Calculated properties

When Ag2Mg5Cd3I18 (P321) is calculated with HSE06, the calculated direct band gap is 2.88 eV.

We ran HSE06 on SnGeO4 (Cmmm) (temperature: 300, grain: 20) and found that its κL,c (300 K, BTE, HSE06) is 40.15 W/mK.

When Cs2PbF6 (P-3m1) is calculated with r²SCAN0, the magnetic moment is 0.00 μB/atom.

When Mn2PdO6 (Pnnm) is calculated with PBEsol+DMFT at 600 K with no U on the anions, paramagnetic, at long wavelengths, the zero-frequency electronic refractive index n(0) within DMFT is 3.73.

We ran Boltzmann equation in r²SCAN on BePt4S5 (P42/m) and found that its relative coherence contribution to the lattice thermal conductivity at 300 K (BTE, r2SCAN) is 1.00 %, its ratio of maximum to minimum directional lattice thermal conductivity at 300 K from the Boltzmann transport equation with the r2SCAN functional is 1.38, its lowest principal lattice thermal conductivity at 300 K from the phonon Boltzmann equation with r2SCAN force constants is 16.16 W/mK, its mean fractional phonon linewidth at T = 300 K from r²SCAN Boltzmann transport calculations is 1.10 % and its directionally averaged lattice contribution to the thermal conductivity at 300 K (DFT, r2SCAN) is 20.2 W/mK.

We ran r²SCAN+rVV10 on YTe2 (P4/nmm) and found that its formation energy per atom is -1.38 eV atom⁻¹.

When Cs4SCl2 (Cmmm) is calculated with r²SCAN+rVV10, the bulk modulus is 8 GPa.

When SbBrF2 (P21/c) is calculated with HSE06, the calculated E_gap is 4.91 eV.

We ran r²SCAN+rVV10 on LaAl2N3 (Cmc21) and found that its mean refractive index change per unit pressure is 0.31 10⁻³ per GPa, its largest stress-optical coefficient is 6.69 per TPa, its highest AO figure of merit for longitudinal acoustic waves is 1.65 10⁻¹⁵ s³/kg and its largest Brillouin scattering figure of merit n⁷p²/ρv is 208 10⁻⁹ m² s/kg.

We ran r²SCAN+DMFT at 600 K with a fixed double counting on NaDy3Mn4B16 (Pm) (double counting: fixed, bands: r2scan, kelvin: 600) and found that its relative change in resistivity for a tenfold reduction in the assumed scattering rate is 20 % and its paramagnetic DMFT electronic thermal conductivity at 600 K is 4.2 W/mK.

When Ti6PbTe (Pm-3) is calculated with r²SCAN+rVV10, the crystallographic density Dx is 7.17 g/cm³, the decomposition energy (negative if stable) is 27 meV/atom, the cohesive energy (E_coh) is 4.65 eV atom⁻¹ and the density of states at the Fermi level is 0.70 per eV per atom.

We ran r²SCAN+rVV10 on RbInAs4 (C2) (temperature: 300) and found that its lattice thermal conductivity along the c axis at 300 K (BTE, r2SCAN) is 0.60 W/mK.